Calculated properties

At the PBEsol+U level, BiGa2FeO6 [R3, No. 146] (remark: not the ground state) shows a largest local spin magnetic moment μ_spin of 4.136 μ_B.
At the DFT-r2SCAN level, ScVTa2O8 [P2, No. 3] (biaxially strained by -3% in the (001) plane) shows a largest local spin magnetic moment μ_spin of 1.818 μ_B, a strain energy of 24.21 meV per atom and an avg. in-plane stress (+ = tension) of -11.36 GPa.
According to DFT-PBEsol, tetragonal copper nitroprusside (FeCuC5N6O) has a largest local spin magnetic moment μ_spin of 0.627 μ_B and a median optical transition energy of 6.672 eV.
At the DFT-PBEsol level, SrCuCrS3 [Cmcm, No. 63] (up-up-down spin configuration) shows a largest local spin magnetic moment μ_spin of 2.831 μ_B and a ΔE relative to the FM-initialised state of 13.82 meV per Cr atom.
At the DFT-HSE06 level, Cr4AgHgSe8 [F-43m] (spins parallel) shows a largest local spin magnetic moment μ_spin of 2.965 μ_B.
According to PBEsol+U, Rb2MgMnF6 [P4/mmm, No. 123] (biaxially strained by +1% in the (001) plane) (remark: not the ground state) has a largest local spin magnetic moment μ_spin of 4.685 μ_B.
At the DFT-r2SCAN level, CuAgBiF8 [Cm] shows a largest local spin magnetic moment μ_spin of 0.783 μ_B.
According to DFT-r2SCAN, CuPdFeF6 [P42nm] has a largest local spin magnetic moment μ_spin of 4.120 μ_B.
According to DFT-PBEsol, Rb3CrH6 [Fm-3m, No. 225] (remark: doubtful) has a largest local spin magnetic moment μ_spin of 2.233 μ_B, a polycrystalline Poisson's ratio ν (Hill average) of 0.252, a longitudinal sound speed in the polycrystalline material of 3.615 km s⁻¹, a transverse wave speed cT in a polycrystalline solid of 2.081 km s⁻¹ and a θD from the mean sound velocity of 269.5 K.
At the DFT-r2SCAN level, KGeVCl6 [C2, No. 5] (ferromagnetic alignment) shows a largest local spin magnetic moment μ_spin of 2.069 μ_B.
At the MGGAC level, Li2CrBr4 [C2/m, No. 12] (biaxially strained by +1.6% in the (010) plane) shows a largest local spin magnetic moment μ_spin of 3.800 μ_B.
According to HSE06+D3(BJ), VHf2SSe5 [Cm, No. 8] has a largest local spin magnetic moment μ_spin of 1.732 μ_B.
According to DFT-HSE06, Mg4MnCd3S4Te4 [Cm, No. 8] (+3% [010] uniaxial strain) has a largest local spin magnetic moment μ_spin of 4.507 μ_B.
According to r2SCAN+SOC, SrCrF6 [Fm-3m, No. 225] has a largest local spin magnetic moment μ_spin of 1.994 μ_B and a maximum magnitude of the site-projected orbital moment of 0.136 μ_B.
According to HISS, Fe7Rh3PdNi3 [P4mm, No. 99] (remark: doubtful: the run may have ended in a false, metastable or unconverged electronic or spin state) has a largest local spin magnetic moment μ_spin of 3.444 μ_B.
According to DFT-r2SCAN, ZrCrSb [Pnma, No. 62] (+0.8% [010] uniaxial strain) has a largest local spin magnetic moment μ_spin of 3.448 μ_B, a strain energy of 0.451 meV per atom and a uniaxial stress (+ tensile, − compressive) of 0.915 GPa.
According to DFT-HSE06, UGa [Cmmm, No. 65] (Cmmm starting structure) (remark: doubtful) has a largest local spin magnetic moment μ_spin of 2.258 μ_B.
According to DFT (LDA), rhombohedral erbium oxyfluoride (biaxially strained by +2% in the (0001) plane) has a largest local spin magnetic moment μ_spin of 2.849 μ_B.
According to DFT-HSE06, Ti2Nb2CrN5 [R3m, No. 160] has a largest local spin magnetic moment μ_spin of 2.474 μ_B.
At the DFT-HSE06 level, Sr2Mn3Bi2O2 [I4/mmm, No. 139] (ferromagnetic (100) planes stacked antiferromagnetically) shows a largest local spin magnetic moment μ_spin of 4.450 μ_B.
At the PBE+U level, CdCr2Si2O8 [P-3c1] shows a largest local spin magnetic moment μ_spin of 2.880 μ_B.
According to vdW-DF-cx, K2VBr6 [Fm-3m, No. 225] (ferromagnetic (001) planes stacked antiferromagnetically) has a largest local spin magnetic moment μ_spin of 1.060 μ_B.
According to DFT (LDA), Cr2Cu2SbS6 [C2/m, No. 12] (ferromagnetic alignment) has a largest local spin magnetic moment μ_spin of 2.570 μ_B.
According to DFT (LDA), PuTl3 [Pm-3m] (+4.5% biaxial strain in the (111) plane, other dimensions held) (remark: doubtful: the result may have an error that comes from the set-up or the analysis) has a largest local spin magnetic moment μ_spin of 5.342 μ_B.